Simulation summary

pre-reaction complex of the gas-phase ligand exchange TaH₂Cl₃ + AlH₃ → TaH₃Cl₂ + AlH₂Cl, spin multiplicity 1; PBE0-D3(BJ)//ωB97X-D3(BJ) (remark: not checked against measurements); 298 K enthalpy referenced to the isolated reactants: -147.5 kJ mol⁻¹
product complex of the gas-phase ligand exchange Co(Me-amd)2 + Zn(C2H5)2 → Co(Me-amd)(C2H5) + Zn(Me-amd)(C2H5), quartet; Me-amd: N,N'-dimethylacetamidinate; ωB97M-V//ωB97X-D3(BJ) (remark: not checked against measurements); 298 K enthalpy referenced to the isolated reactants: -81.5 kJ mol⁻¹
pre-reaction complex of the gas-phase ligand exchange WO₂Cl₂ + Ga(CH₃)₃ → WO₂(CH₃)Cl + Ga(CH₃)₂Cl, spin multiplicity 1; ωB97M-V//ωB97X-D3(BJ) (remark: not checked against measurements); 298 K enthalpy referenced to the isolated reactants: -20.6 kJ mol⁻¹
post-reaction complex for the gas-phase ligand metathesis Al(C₂H₅)Cl₂ + Zn(C₂H₅)₂ → Al(C₂H₅)₂Cl + Zn(C₂H₅)Cl, spin multiplicity 1; PBE0-D3(BJ)//ωB97X-D3(BJ) (remark: not checked against measurements); 298 K enthalpy referenced to the isolated reactants: -119.0 kJ mol⁻¹
intermediate in the gas-phase ligand-exchange reaction CuCl + Ga(CH₃)₃ → Cu(CH₃) + Ga(CH₃)₂Cl, spin multiplicity 1, containing both the breaking and the forming bonds; ωB97M-V//ωB97X-D3(BJ) (remark: not checked against measurements); 298 K enthalpy referenced to the isolated reactants: -125.2 kJ mol⁻¹
reactant complex of the gas-phase abstraction Ru(C6H6)(chd) + O → Ru(cyclo[CH2CHCHCHCHCH])(C6H6) + OH, triplet; chd: 1,3-cyclohexadiene; PW6B95-D3(BJ)//ωB97X-D3(BJ) (ωB97X-V for some structures) (remark: not checked against measurements); 298 K enthalpy referenced to the isolated reactants: -202.3 kJ mol⁻¹
intermediate of the gas-phase silylation Cu(dmap)2 + SiH2Cl2 → Cu(SiHCl2)(dmap) + Hdmap, doublet, whose only reacting bonds are the old Cu-O and the new H-O; Hdmap: 1-dimethylamino-2-propanol, dmap: 1-dimethylamino-2-propoxide; ωB97M-V//ωB97X-D3(BJ) (remark: not checked against measurements); 298 K enthalpy referenced to the isolated reactants: 36.1 kJ mol⁻¹
complex between the products MoH₂Cl₂ and HCl of the gas-phase MoHCl₃ + H₂ protolysis, triplet spin state; PW6B95-D3(BJ)//ωB97X-D3(BJ) (remark: not checked against measurements); 298 K enthalpy referenced to the isolated reactants: 112.4 kJ mol⁻¹
the reactant complex of the gas-phase oxidative addition Rh(hfac)(CO) + H2O → RhH(hfac)(OH)(CO), singlet; hfac: hexafluoroacetylacetonate; r2SCAN-D4//ωB97X-D3(BJ) (remark: not checked against measurements); 298 K enthalpy referenced to the isolated reactants: -121.2 kJ mol⁻¹
an intermediate of the gas-phase ligand exchange ScCp2Cl + AlH3 → ScHCpCl + AlH2Cp, singlet, with both the old and the new bonds; PBE0-D3(BJ)//ωB97X-D3(BJ) (remark: not checked against measurements); 298 K enthalpy referenced to the isolated reactants: -84.1 kJ mol⁻¹
an intermediate of the gas-phase protolysis IrClF5 + HCl → IrCl2F4 + HF, quartet, whose only reacting bonds are the old Ir-F and the new H-F; PW6B95-D3(BJ)//ωB97X-D3(BJ) (remark: not checked against measurements; strong spin-orbit coupling is left out); 298 K enthalpy referenced to the isolated reactants: 25.7 kJ mol⁻¹
the product complex of the gas-phase protolysis Rh(Me-amd)(CO)2 + HBr → RhBr(CO)2 + HMe-amd, singlet; HMe-amd: N,N'-dimethylacetamidine, Me-amd: N,N'-dimethylacetamidinate; ωB97M-V//ωB97X-D3(BJ) (remark: not checked against measurements); 298 K enthalpy referenced to the isolated reactants: -154.7 kJ mol⁻¹